First-principles data

| crystal | space group | system | method | remark | result |
|---|---|---|---|---|---|
| thallium hexafluoroarsenate | R-3, #148 | -1.5% biaxial strain in the (11-20) plane | PET-OMat-S (machine-learned potential) | - | strain energy 0.591 meV per atom; average in-plane stress (tensile positive) -0.447 GPa |
| chalcopyrite copper gallium selenide | - | +0.75% biaxial strain in the (110) plane | r2SCAN+D3(BJ) | - | strain energy 1.021 meV per atom; average in-plane stress (tensile positive) 1.011 GPa |
| SiGe | P3m1, #156 | +1.5% biaxial strain in the (0001) plane | GGA-PBEsol | - | strain energy 5.736 meV per atom; average in-plane stress (tensile positive) 2.804 GPa |
| rock-salt cadmium sulphide | Fm-3m, #225 | +1% uniaxial strain along [111] | r²SCAN | - | strain energy 0.514 meV per atom; applied uniaxial stress (σ > 0 for tension) 0.969 GPa |
| IrIn6 | P4/mmm, #123 | -3% biaxial strain in the (110) plane | HISS | doubtful | strain energy 14.86 meV per atom |
| Zr3SeS5 | R3, #146 | +1% biaxial strain in the (0001) plane, other dimensions held | rVV10 | - | strain energy 2.203 meV per atom; average in-plane stress (tensile positive) 1.463 GPa |
| Cu2Sc2STe3 | C2, #5 | +1.5% biaxial strain in the (100) plane | r²SCAN | - | strain energy 2.951 meV per atom; average in-plane stress (tensile positive) 1.317 GPa |
| Cr2Co | Fd-3m | -1% biaxial strain in the (111) plane | r²SCAN | - | strain energy 3.142 meV per atom; average in-plane stress (tensile positive) -4.468 GPa |
| CdZn3S4 | Amm2, #38 | -0.8% biaxial strain in the (001) plane | LDA | - | strain energy 0.775 meV per atom; average in-plane stress (tensile positive) -0.683 GPa |
| GeSi3 | P2/m, #10 | -1.5% biaxial strain in the (010) plane | PET-OMat-S (machine-learned potential) | - | strain energy 5.365 meV per atom; average in-plane stress (tensile positive) -2.750 GPa |
| GeSi10C | P3m1 | -2% biaxial strain in the (0001) plane | r²SCAN | - | strain energy 10.97 meV per atom; average in-plane stress (tensile positive) -4.823 GPa |
| Zn2SSe | I-42d, #122 | -1% biaxial strain in the (110) plane | GGA-PBEsol | - | strain energy 1.723 meV per atom; average in-plane stress (tensile positive) -1.338 GPa |
| TiPtCu4 | F-43m, #216 | +4.5% shear strain between [110] and [001] | PET-OMat-S (machine-learned potential) | - | strain energy 4.972 meV per atom; shear stress component 2.760 GPa |
| Al5P2As3 | I-4m2 | +2% biaxial strain in the (110) plane | PET-MAD-S 1.6 (machine-learned potential) | - | strain energy 6.021 meV per atom; average in-plane stress (tensile positive) 2.150 GPa |
| SiGeO4 | P1 | -0.5% biaxial strain in the (100) plane | r²SCAN | - | strain energy 0.199 meV per atom; average in-plane stress (tensile positive) -0.452 GPa |
| Ta3Mn3Ir3Al2Tl | Imm2, #44 | -0.75% biaxial strain in the (001) plane | r2SCAN+rVV10+SOC | - | strain energy 2.038 meV per atom; average in-plane stress (tensile positive) -3.011 GPa |
| HgGa4P4Se | R3m, #160 | -0.75% biaxial strain in the (0001) plane | r²SCAN | - | strain energy 1.282 meV per atom; average in-plane stress (tensile positive) -1.291 GPa |
| CsKIn2O2 | Cm, #8 | +1.2% shear strain between [001] and [010] | GGA-PBEsol | - | strain energy 0.194 meV per atom; shear stress component 0.206 GPa |
| Sn3S5Se | P31m, #157 | -1.5% biaxial strain in the (0001) plane | r2SCAN+D3(BJ) | - | strain energy 5.373 meV per atom; average in-plane stress (tensile positive) -2.495 GPa |
| 2H-MoTe2 | P63/mmc | +2% uniaxial strain along [11-20], other dimensions held | rev-vdW-DF2 | - | strain energy 3.584 meV per atom; applied uniaxial stress (σ > 0 for tension) 2.259 GPa |
| FrCsAt2 | P4/mmm, #123 | -1.6% biaxial strain in the (001) plane | r2SCAN+rVV10+SOC | - | strain energy 2.128 meV per atom; average in-plane stress (tensile positive) -0.421 GPa |
| tantalum phosphide | I4_1md, #109 | +1.6% biaxial strain in the (001) plane, other dimensions held | r2SCAN+SOC | - | strain energy 12.98 meV per atom; average in-plane stress (tensile positive) 7.976 GPa |
| zinc-blende ZnSe | F-43m | -0.5% uniaxial strain along [110] | PET-OMat-S (machine-learned potential) | - | strain energy 0.147 meV per atom; applied uniaxial stress (σ > 0 for tension) -0.391 GPa |
| HgZn3Se2Te2 | R3m, #160 | +2% uniaxial strain along [1-100], other dimensions held | PBEsol+D3 | - | strain energy 2.555 meV per atom; applied uniaxial stress (σ > 0 for tension) 1.527 GPa |